{"formula": "RbBeI3", "sg": "C2/m", "xc": "HLE16", "theoretical maximum gap around the Fermi energy [eV]": 5.152, "theoretical electronic gap between occupied and empty levels [eV]": 5.152}